Simulation summary

At the optB86b-vdW level, a neutral Rh-site vacancy (VRh) (site 1 of 3) in As3 In1 Rh4 Sr2 (#115) (30-atom cell) shows a density of states within about 0.4 eV of the Fermi level of 0.583 states/eV per atom.
At the SG4 level, Al7 Cu2 La1 Y2 (#12) shows a density of states within about 0.4 eV of the Fermi level of 0.410 states/eV per atom.
According to r²SCAN+SOC, neutral interstitial Pt (Pt<sub>i</sub>) in Ge2 Pd1 Pt7 Si6 (#6) (32-atom cell) has a density of states within about 0.4 eV of the Fermi level of 0.242 states/eV per atom.
According to OFR2, ordered Zr<sub>0.25</sub>Ti<sub>0.75</sub>Si<sub>0.875</sub>Ge<sub>0.125</sub> (#8) has a density of states within about 0.4 eV of the Fermi level of 0.399 states/eV per atom.
According to optPBE-vdW, As1 Bi2 Sn1 (#12) has a density of states within about 0.4 eV of the Fermi level of 0.582 states/eV per atom.
According to SCAN, Hg4PoTe3 (Pm-3m) has a density of states within about 0.4 eV of the Fermi level of 0.533 states/eV per atom.
According to PBEsol, Sr2AuZn5 (P21/m) has a density of states within about 0.4 eV of the Fermi level of 0.513 states/eV per atom.
According to r²SCAN, substitutional Cd on the Bi site (CdBi) in Bi2 Fe1 (#140) (1 in 16) has a density of states within about 0.4 eV of the Fermi level of 0.597 states/eV per atom, a spin polarisation near the Fermi level of -41.61 % and a largest spin moment on one atom of 2.822 μB.